Computed values

Compound & Symmetry & System & Method & Remark & Result \\
\hline
the third transition state in the aqueous oxidation of the Ge-Si bond of Ge(OH)-Si at a corner of a ten-atom cage cut from silicon and capped with H, as on a (111) face, with Si elsewhere (a cluster model of SiGe) by H2O2 & - & 3 further explicit waters, etchant at 1 mol/L, multistep oxidation; at this point: Ge-O forms, O-O breaks and 2 H transfers & B3LYP-D4/C-PCM & - & germanium–silicon separation along the bond to the leaving group 2.934 Å; modulus of the imaginary frequency ω$_i$ 281 1/cm; bond-forming Ge–O distance 2.493 Å; bond angle between the attacking and departing groups 36 degrees \\
wurtzite-structure AlN containing 16.7 at.% zinc and 16.7 at.% germanium relative to total cations & - & stress-free, one quasi-random Al32Zn8Ge8N48 cell, uniform polarization reversal through the layered hexagonal structure & r2SCAN+rVV10 & - & V‡ per cation site 20.33 Å³; axial ratio c/a at the transition state 1.304; calculated VBM–CBM gap (at the transition state) 1.53 eV \\
surface reaction HCl(a) → Cl(a) + H(a) over Si-terminated TaSi$_2$(10-12) precovered by Cl at 9.2 per nm² & - & 1.53 nm² cell & harmonic transition-state theory on rev-vdW-DF2 & this method missed its lab check on clean surfaces' barriers; the layer has a lower arrangement that the search missed; the surface itself rearranges; the layer rearranges into a higher form than its reference, and a lower one may exist; may include a further rebuilding of the surface; the layer is metastable & log10 of the probability of reaction per impinging gas molecule at 300 °C, provided the layer does not block it -11.6 \\
hydroxylated hexagonal La2O3(0001), with 10.0 OH per nm² & - & surface O atom (bonded to H and 2 La, and to Ti of the adsorbate; 0.1 Å above the adsorbate-free surface's top heavy atom) beside the adsorbed product of the step O-Ti(NMe2)3* + H2O → O-Ti(NMe2)2(OH)* + HNMe2 (earlier: Ti(NMe2)4 binds at O-H and loses NMe2 as HNMe2), coverage 0.83 per nm² & r2SCAN ΔSCF on r2SCAN+rVV10 geometries & its lab check passed, but had no case like this; one of several forms of this termination; the surface is metastable, as it has a lower form; the substrate's O line converged slowly; the product may have lower forms; a little less sure, as it converged slowly & O 1s binding energy shift relative to the substrate peak 2.61 eV; final-state relaxation term in BE(O 1s) − BE(substrate O 1s) 1.24 eV \\
magnesium incorporated on the molybdenum sublattice at the [1-10]-axis (112) symmetric tilt grain boundary of C11b-phase MoSi$_2$ & - & 1.22 solute atoms per nm² & GGA-PBEsol & not checked against measurements & E$_{seg}$ at the most stable site vs. the same site type in bulk MoSi$_2$ (negative if bound) -1.14 eV \\
one added water molecule (whole or as two hydroxyls) in amorphous Ga-Zn oxide (Ga:Zn = 2:1) & - & mean over sites beside voids, Fermi level at the conduction band minimum, against water vapour & HSE06 (relaxed in HSE06) & a learned potential made the glass; not checked against measurements, and a related check on crystals missed; without dispersion & defect formation energy in charge state 0, two-hydroxyl configuration -0.72 eV; E$_f$ at q = 0, intact molecule -0.49 eV \\
Br-adsorbed Rh(111) (θ = 8.0 Br/nm², initially adsorbate-free surface) & - & reaction Br(g) → Br(surface), 0.75 nm² cell & rev-vdW-DF2//r2SCAN+rVV10 & r2SCAN+rVV10 missed its lab check; r2SCAN+rVV10's magnetism here may be an artefact & avg. reaction energy, zero to current coverage -2.86 eV \\
isolated Pt adatom at the A-type step (square microfacet) of Al(111) & - & - & GGA-PBEsol & the same calculation in r2SCAN+rVV10 missed its lab check on barriers; the adatom is metastable, as it's lower once it enters or rearranges the surface; it may sink or react before it hops & terrace hopping barrier, upper terrace 0.156 eV; barrier to adatom hopping along the ascending step edge, on the lower terrace side 0.614 eV \\
wurtzite GaN & P6$_3$mc & Mn–Si defect pair (Mn$_{\mathrm{Ga}}$–Si$_{\mathrm{Ga}}$), charge +1, spin 2, about Cs symmetry, nucleus: Ga with 4 N at 1.94 to 1.96 Å, 3.16 Å from the atom with the most spin, mean of 2 alike & HSE & - & ⁶⁹Ga quadrupole coupling constant 3.16 MHz; η$_Q$ 0.83; Voronoi spin population of the atom 0.009 electrons; integrated s spin density inside the atomic PAW sphere 0.003 electrons; p-orbital spin population in the atom's PAW sphere 0.004 electrons; d contribution to the site's PAW-sphere spin magnetisation 0.002 electrons \\
beta-Ga2O3 & C2/m & Fe on Ga's site next to interstitial Li, in its lowest form at each charge & r²SCAN & the pair may not be bound; the supercell may bias an open shell's anisotropy; not checked against measurements & strain derivative of the defect formation energy, dE_f/dε, for biaxial tension in the (001) plane, q = +2, E$_F$ at the VBM -128 meV/%; dE_f/dε (uniaxial stress ∥ [100], tensile ε > 0, q = +2, E$_F$ = E$_{VBM}$) -62 meV/% \\
clean Ru(0001) & - & band of the in-plane vibration of H bonded to three Ru (the lower in wavenumber of 2 such; one mode per cell) at the reacting site before the step SiH3* → SiH2* + H* (earlier: SiH4 dissociates at its bond to H), 1.0 nm² cell & r2SCAN+rVV10 & not checked against measurements; other bonds also changed, which the equation doesn't show & surface-normal component of the infrared intensity per cell 0.0 km/mol \\
ZrO$_2$ & P2$_1$/c & baddeleyite structure, axes a < b < c, β = 99°, in shear on (011) along [100], other stresses relaxed & r²SCAN & not checked against measurements; the functionals may not fail in the same way; the crystal gives way abruptly & shear strain (engineering) at peak stress 14 % \\
AlSb (F-43m) with a substitutional carbon concentration of 1.1×10²¹ cm⁻³ (6.25% of the aluminum sublattice) & - & periodic array of neutral dopants, at the undoped r2SCAN+rVV10 lattice, no spin-orbit coupling & TASK on r2SCAN geometries & not checked against measurements & dopant-induced energy shift of the lowest level arising from conduction-band-edge splitting in the majority-spin channel -0.091 eV; majority-spin spectral weight of the lowest CBM sublevel 73 %; change in energy on doping of the second-lowest component of the split majority-spin conduction band edge 0.339 eV; majority-spin spectral weight of the second-lowest split conduction-band-edge level 14 % \\
4H-SiC & - & Rh at the Si position (Rh$_{\mathrm{Si}}$), 4H polytype, charge -2, spin 3/2, on the hexagonal site of Si, about C3v symmetry, nucleus: Si with 4 C at 1.83 to 1.90 Å, 3.08 Å from the atom with the most spin, mean of 3 alike & PBEsol on HSE06 geometries & - & Voronoi spin population of the atom 0.041 electrons \\
surface reaction CH$_3$OH_ads → CH$_2$OH_ads + H_ads on Ir(211) with 9.1 × 10¹⁴ cm⁻² of preadsorbed CO & - & 1.09 nm² cell & r2SCAN+rVV10//rev-vdW-DF2 & the same calculation in rev-vdW-DF2 missed its lab check on clean surfaces' barriers; the layer rearranges into a higher form than its reference, and a lower one may exist & reverse barrier height, E$_b$,rev, from products at infinite separation on the surface 0.72 eV \\
Mg-doped rutile TiO$_2$ with 1 Mg replacing Ti and 1 O vacancy per 8 formula units & - & lowest arrangement found, (101) film clamped to the lattice of SnO2, space group P1 & LDA & not checked against measurements; for one orientation of the dopants; the film keeps a shear from its dopants' order & film in-plane strain set through the basal cell parameter (positive in tension) 3.50 %; strain applied to the film plane via the c lattice parameter (tension positive) 8.13 % \\
bare monoclinic HfO$_2$(-111) & - & reaction Zr(NMe2)4 → Zr(NMe2)3* + NMe2* (dissociative adsorption), 1.31 nm² cell & r2SCAN+rVV10 & not checked against measurements & pre-reaction adsorption energy, negative when bound -3.87 eV; reaction energy for the lowest-energy site found, from separated reactants to product -4.21 eV \\
initially bare diamond(100), with symmetric dimers (2×1), after adsorbing 7.9 O per nm² & - & 1.01 nm² cell & r2SCAN+rVV10 & a rebuilt layer, which a real surface needn't reach; from a provisional projection; r2SCAN+rVV10's magnetism here may be an artefact & mean O-C ICOHP for added oxygen bonded to 2 C -11.49 eV \\
amorphous In-Zn oxide (In:Zn = 2:1) & - & O atom (bonded to 3 In and 1 Zn at 2.07 to 2.18 Å), defect-free, quenched sample 3 & HSE06 on r2SCAN geometries & such values missed their lab check; a learned potential made the glass & ¹⁷O quadrupole coupling C_Q (eQV_zz/h) 3.01 MHz \\
Si$_{0.75}$Ge$_{0.25}$(001)/SiO$_2$ heterostructure with the Si$_{0.75}$Ge$_{0.25}$ epitaxially strained to Si & - & O vacancy (charge 0; 2.2 Å into the amorphous SiO2 from the interface; nearest its centre are Si at 1.3 Å, Si at 1.4 Å and O at 2.3 Å) in a stack & PBEsol on HSE06 geometries & atoms' shifts narrowly missed their lab check; one small model of the interface; the alloy is an ordered stand-in & defect-induced initial-state Si 2p core-level shift for one atom 1.3 Å from the defect center -0.02 eV; defect-induced initial-state Si 2p core-level shift for one atom 1.4 Å from the defect center -0.05 eV; defect-induced initial-state O 1s core-level shift for one atom 2.3 Å from the defect center 0.04 eV; defect-induced O 1s XPS binding energy shift in the initial-state approximation, averaged over 2 atoms located 2.4 Å from the center of the defect 0.10 eV; defect-induced initial-state O 1s core-level shift for one atom 2.5 Å from the defect center 0.03 eV; defect-induced O 1s XPS binding energy shift in the initial-state approximation, averaged over 2 atoms located 2.6 Å from the center of the defect -0.01 eV \\
gallium zinc oxide (amorphous, 1 Ga per 1 Zn) & - & O atom (neighbours Ga at 1.81 Å (which has 4 O), Zn at 1.87 Å (3 O), Zn at 1.93 Å (4 O); 3.08 Å from the defect) at an O vacancy (charge +2; the missing O was bonded to 3 Ga; nearest metals Ga at 1.8 Å, Ga at 2.2 Å, Ga at 2.5 Å, Zn at 2.9 Å and Zn at 3.8 Å) & LAK ΔSCF on r2SCAN geometries & not checked against measurements; a learned potential made the glass; includes a lasting rearrangement of the glass; without the cell's charged background, about 0.2 eV higher per unit of positive charge & O 1s core-level binding energy shift relative to the O average in the defect-free film -0.03 eV \\
reaction Ni(iPr-dad)2* → Ni(iPr-dad)* + iPr-dad* on Al-terminated Ni2Al3(10-11) & - & iPr-dad: 1,4-diisopropyl-1,4-diazabutadiene & harmonic transition-state theory on r2SCAN+rVV10//rev-vdW-DF2 & the same calculation in rev-vdW-DF2 missed its lab check on barriers; the surface itself rearranges; may include the slab's own magnetism; the path may rise further; only an estimate, as no saddle converged & log₁₀(k_−1/s⁻¹), reverse step, per site with θ = 1 for each reacting adsorbate, T = 300 °C -32.0 \\
HfZrO4 & Pc & W on Hf's site next to Y on Zr's site, polar orthorhombic phase, Hf and Zr in alternate (001) planes, charge +1, atom: Y with 8 O at 2.21 to 3.00 Å, part of the defect & r²SCAN & - & ground-state q$_{Bader}$(Y) 2.25 e \\
zinc blende GaN co-doped with 25% Ca and 25% Sn on the cation sites & - & stress-free, one quasi-random Ga24Ca12Sn12N48 cell & HSE06 on r2SCAN+rVV10 geometries & this method missed its lab check & calculated VBM–CBM gap (counting any defect levels) 1.17 eV \\
the gas-phase protolysis MoH2Cp2 + (CH3)3CNH2 → MoH((CH3)3CNH)Cp2 + H2 & - & - & ωB97M-V//ωB97X-D3(BJ) & this method missed its lab check on transition metals' reaction enthalpies & ΔH$_r$(T = 298 K) 71.5 kJ/mol; ΔG of reaction at 100 °C and 1 bar 93.4 kJ/mol; ΔG of reaction at 200 °C and 1 bar 99.4 kJ/mol; ΔG of reaction at 300 °C and 1 bar 105.0 kJ/mol; ΔG of reaction at 400 °C and 1 bar 110.4 kJ/mol \\
IrAl & Pm-3m & Sn migration by the vacancy mechanism, starting from Sn on Ir's site and a vacancy of Ir, whose lowest pair has Sn moved to Al's site & PBEsol on r2SCAN geometries & not checked against measurements; a lower resting form in this method isn't counted; may not be converged with the cell's size; the host rearranges differently round the pair and the lone vacancy & solute–vacancy binding energy (positive = attractive) 0.20 eV \\
W_Ga with added H near the a-SiO$_2$/a-InGaZnO$_4$ interface & - & 0.3 Å into the amorphous InGaZnO4 from interface 1 & HISS & one site in one model; the passivant doesn't stay bonded at the defect; an unsure charge correction; its depth differs with its charge; not checked against measurements & binding energy of H relative to a free H atom (positive if bound), Fermi level at the VBM of amorphous InGaZnO$_4$ 5.93 eV; energy required to remove the H atom to a free atom, with the Fermi level at midgap of amorphous InGaZnO$_4$ 4.16 eV \\
gallium zinc oxide (amorphous, 5 Ga per 1 Zn) & - & O atom (bonded to 3 Ga; 3.59 Å from the defect) at interstitial H (charge +1; as a hydroxyl; nearest metals Ga at 2.3 Å, Ga at 2.3 Å, Ga at 2.5 Å, Ga at 3.3 Å and Ga at 3.3 Å) & HSE06 on r2SCAN geometries & such values missed their lab check; a learned potential made the glass & ¹⁷O quadrupole coupling C_Q (eQV_zz/h) 5.58 MHz \\
rhombohedral LaAlO$_3$ & R-3c & Sr–vacancy defect pair (Sr$_{\mathrm{La}}$–v$_{\mathrm{O}}$), charge +1, atom: Sr with 11 O at 2.58 to 2.79 Å and 3 Al at 3.20 to 3.26 Å, part of the defect & PBEsol ΔSCF on r2SCAN geometries & such values missed their lab check, which had only other elements & Sr 3d BE shift referenced to the strontium-on-lanthanum defect with charge -1 0.37 eV \\
InGaZnO$_4$ & P2/m & Hf–vacancy defect pair (Hf$_{\mathrm{In}}$–v$_{\mathrm{Ga}}$), with its cations ordered, on the In site with 6 O neighbours at a mean 2.19 Å, net spin 3 μB at charge +3 and 2 μB at charge +2 & DD-r2SCAN & the same atoms are lower as another defect; the spin is unsure; an unsure charge correction; such values missed their lab check & E(q = +3, R$_{eq}$ of q = +2) − E(q = +3, R$_{eq}$ of q = +3) 1.08 eV; Huang–Rhys factor S for relaxation in charge state +3 from the geometry of charge state +2 39; effective vibrational energy ħΩ of the charge +3 state along the +3/+2 configuration coordinate 23 meV; E(q = +2, R$_{eq}$ of q = +3) − E(q = +2, R$_{eq}$ of q = +2) 1.38 eV; Huang–Rhys factor S for relaxation in charge state +2 from the geometry of charge state +3 41; effective vibrational energy ħΩ of the charge +2 state along the +3/+2 configuration coordinate 30 meV \\
Te on Se's site beside a vacancy of Se across the layer in free-standing monolayer 2H-WSe$_2$ & - & - & rev-vdW-DF2 & not checked against measurements & E$_b$ (neutral pair from neutral constituents, positive = bound) -0.07 eV \\
hydroxylated alpha-phase Al$_2$O$_3$ (0001) with 15.3 × 10¹⁴ bridging OH groups per cm² & - & C atom (in C9H24N3Zr; bonded to 2 H, N and C; one of 3 alike) of the adsorbed product of the step O-H* + Zr(NEtMe)4 → O-Zr(NEtMe)3* + HNEtMe, coverage 0.73 per nm² & HSE06 ΔSCF on r2SCAN+rVV10 geometries & not checked against measurements; the product may have lower forms & C 1s core-electron binding-energy shift referenced to the C with 2 H, N and C neighbours in gas-phase TEMAZr -1.46 eV \\